Simulation summary

Crystal  Symmetry  Functional  Calculated direct band gap [eV]
Ge2STe3  Cm  HISS  1.052